Simulation summary

- tetragonal CuAl2 (I4/mcm), suspended (101)-oriented film, 1.12 nm in thickness,, 18 atomic layers, both faces Al-terminated and cut 0.34 Å above the next Cu layer, with 4.3 N atoms/nm² adsorbed in an ordered layer on the top face, 300 K, current along [010]: PBEsol on rescaled r2SCAN geometries (remark: not checked against measurements; partly reconstructed from the ideal cut; for the clean film: partly reconstructed from the ideal cut) fraction of the adsorbate-free film's ballistic conductance along the same lattice direction 0.751